Calculated properties

PBEsol gives Ce3Hg (I4/mmm) a N(E) within ~0.2 eV of EF of 3.400 states/eV per atom, an average band velocity magnitude at EF of 1.563 10⁵ m/s, a degree of spin polarisation around EF of 23.62 % and a maximum spin magnetic moment on a single atom of 0.353 μ_B.
r2SCAN gives Ca1 Hf2 O6 Sr1 (I-42m, No. 121) a mh* (harmonic average over directions) of 1.094 m_0.
PBE+D3(BJ) predicts that In4 S1 Se1 Te2 (P3m1, No. 156) (P3m1 ordering, 25% unlike pairs) has a volume of 31 Å3/atom.
PBE+D3(BJ) predicts that wurtzite boron nitride (+1.5% [0001] uniaxial strain, lateral dimensions fixed) has a lowest ω_opt(Γ) (< 0 if imaginary) of 471.1 cm^-1 and a direction-averaged optical dielectric constant of 4.633. In the lab, unstrained BN (zincblende, F-43m) shows an electronic permittivity of 4.5.
r2SCAN gives spinel CoNi₂S₄ (Fd-3m, No. 227) (-1.2% equibiaxial strain in (001)) a volume of 14 Å3/atom.
rigid-ion Morse (force field) gives Ba1 O6 Sn1 Sr1 Zr1 (P4₂/mmc, No. 131) a VRH shear modulus G of 97.19 GPa, a Young's modulus E in the Hill approximation of 244.1 GPa, a highest Γ-point phonon frequency of the simulation cell of 923.8 cm^-1, an energy relative to the F-43m ordering of 1.420 meV/atom, a Voigt-Reuss-Hill Poisson ratio ν_VRH of 0.256 and an isotropic aggregate VP of 6.902 km/s.
PBE gives Ag5Ti2F13 (C2/m) (+1.5% biaxial strain in the (001) plane) an elastic strain energy of 1.296 meV/atom and an average in-plane stress (σxx + σyy)/2 (tensile > 0) of 0.941 GPa.
PBE predicts that As1 Co1 O6 V1 (Cc, No. 9) has a maximum spin magnetic moment on a single atom of 2.519 μ_B.
SevenNet-l3i5 (machine-learned potential) predicts that Ag1 Al3 (C2/m, No. 12) (+0.8% equibiaxial strain in (001)) has an elastic strain energy of 0.344 meV/atom and an average in-plane stress (σxx + σyy)/2 (tensile > 0) of 0.392 GPa.
GLLB-SC gives Cd3 Pb1 S2 Se2 (Pm, No. 6) a CBM effective mass of 0.21 m_0.
PET-OMat-S (machine-learned potential) predicts that Co1 Hf2 Ni2 Si4 (Imm2, No. 44) (at 12 GPa) has a volume of 14 Å3/atom.
LDA gives ordered PbSi₀.₅Ge₁.₅ (Cm, No. 8) (+2.4% strain applied along the [001] axis) a volume of 26 Å3/atom.